Task: estimate the ωB97X-D3(BJ) result for the product complex of the gas-phase protolysis PtF₆ + (CH₃)₃CNH₂ → Pt((CH₃)₃CNH)F₅ + HF (triplet).
Answer: r_Pt–F (bond cleaved in the reaction) 3.62 Å, Mayer bond order for the platinum–fluorine bond that undergoes cleavage in the reaction 0.00, r_H–N (bond cleaved in the reaction) 2.77 Å, Mayer bond order for the hydrogen–nitrogen bond that undergoes cleavage in the reaction 0.00, Pt–N distance (bond formed in the reaction) 2.00 Å and Mayer bond order (MBO) of the Pt–N bond created during the reaction 0.71